Computed values

optB86b-vdW on r2SCAN geometries predicts that aluminum at the silicon position (Al_Si) in orthorhombic IrSi (iridium monosilicide) (space group Pnma) (remark: not checked against measurements) has a solution energy (against bulk Al and bulk Si) of 0.17 eV.